Simulation summary

[DFT (PBEsol)] GeBiSbSe4, two-dimensional structure (remark: doubtful): work function = 5.59 eV
[DFT (PBEsol)] Cd3Se2Te in I4/mmm: volume = 24.0 Å³/atom
[PBE+D4] InGa3Se2S2 in P3m1: hole mass (harmonic mean over directions) = 0.289 m_e
[LAK] CdTiSb2 in R3m (remark: doubtful: it includes the strain energy of another functional's geometry): energy of formation = 0.23 eV/atom